Simulation summary

* In4AlP4As (Cm): TPSS (remark: doubtful: it includes the strain energy of another functional's geometry) formation energy -0.27 eV per atom
* HfSSe (P3m1), (0001) biaxial strain, ε = +1.5%: PET-OMAD-S+D3(BJ) (machine-learned potential) volume 21.8 Å³ per atom